HfTaC2 (C2/m), C2/m order
functional: RPBE
remark: doubtful: it includes the strain energy of another functional's geometry
E − E(Cm ordering): 3.333 meV per atom

Ge$_3$Se$_4$Sn (Pm, No. 6)
functional: rev-vdW-DF2
remark: doubtful: it includes the strain energy of another functional's geometry
E − E(Cm ordering): -0.311 meV per atom